Simulation summary

HfTiSe2Te2 (P2/m) / PBE+D3(BJ) / lattice constant a 6.335 Å / unit-cell edge length b 3.657 Å / c-axis length 6.427 Å